C5H4N2O4Zn (space group P21/c) | r²SCAN+rVV10 | electron mass within layers 11 m_e | electron density of states mass 13 m_e | effective density of conduction states at 300 K 1.2e+21 per cm³ | distance to the next conduction band 0.00 eV | hole mass 5.5 m_e | hole mass within layers 3.9 m_e
half-Heusler HfNiSn | r²SCAN | formation energy -0.68 eV per atom
Ca2IrCuGa (space group Imm2) | r²SCAN | electrons per atom (filled shells, Ir 5d) 8.5 | band centre from the Fermi level (filled shells, Ir 5d) -2.35 eV | electrons per atom (filled shells, Cu 3d) 9.8 | band centre from the Fermi level (filled shells, Cu 3d) -3.20 eV | electrons per atom (filled shells, Ga 4s) 1.5 | band centre from the Fermi level (filled shells, Ga 4s) -6.62 eV
MnFeAl₂ (space group Pmm2) | r²SCAN | plasma frequency 2.84 eV | rms Fermi velocity 3.01 ×10⁵ m/s | resistivity times mean free path 19.6 ×10⁻¹⁶ Ω m² | lowest plasma frequency 2.08 eV | highest plasma frequency 3.75 eV | resistivity times mean free path along best axis 11.4 ×10⁻¹⁶ Ω m²
Ba₂Mg₇H₁₈ (space group P1̄) | r²SCAN | distance to the next valence band 0.02 eV
Cu₂SnS₃ (space group Imm2) | r²SCAN | states at the Fermi level per eV per atom of its element (Cu 3d) 0.019 | states at the Fermi level per eV per atom of its element (Sn 5s) 0.002 | states at the Fermi level per eV per atom of its element (Sn 5p) 0.001 | states at the Fermi level per eV per atom of its element (S 3p) 0.013
UNiGa₅ (space group P4/mmm) | r²SCAN | absorption of a small sphere in water (400 to 700 nm) 12 μm²/μm³ | absorption of a small sphere in water (700 to 1350 nm) 4.0 μm²/μm³
Zr3AgZn2 (space group P4/mmm) | r²SCAN | mean Bader basin volume (Zr) 16.9 Å³ | mean Bader basin volume (Ag) 23.1 Å³ | mean Bader basin volume (Zn) 19.8 Å³
CuClF₄ (space group P2/c) | HSE06 | calculated least direct gap 1.46 eV
Mg₄RhGe (space group C2/c) | r²SCAN | nearest neighbours (Mg–Rh) 2.61 Å | nearest neighbours (Mg–Ge) 2.74 Å
NbFeGa (space group Imma) | r²SCAN | field gradient Vzz (Ga) 6.37 ×10²¹ V/m² | field gradient's asymmetry (Ga) 0.43 | quadrupole coupling size (Ga) 26.4 MHz | highest NQR line (Ga) 13.6 MHz
CsB7O10(OH)2 (space group C2/c) | r²SCAN | nearest neighbours (H–O) 0.98 Å | nearest neighbours (B–O) 1.34 Å | nearest neighbours (Cs–O) 3.23 Å